Calculated properties

According to r2SCAN, tetragonal Hg₂CuSbS₄ [I-42m] has a softest optical mode frequency at q = 0 (negative if unstable) of 18.98 cm^-1.
At the HSE06 level, Rh3PtGa2 [P2/m] shows a softest optical mode frequency at q = 0 (negative if unstable) of 68.11 cm^-1.
At the r2SCAN level, monoclinic Ag₂CO₃ [P2₁/m] ((010) biaxial strain, ε_∥ = +1.5%, ε_⊥ = 0) shows a softest optical mode frequency at q = 0 (negative if unstable) of 12.28 cm^-1.
At the PBEsol level, orthorhombic Ag₅Pt [Cmmm] (in the unit cell of Rh₅Pt) shows a softest optical mode frequency at q = 0 (negative if unstable) of 140.1 cm^-1.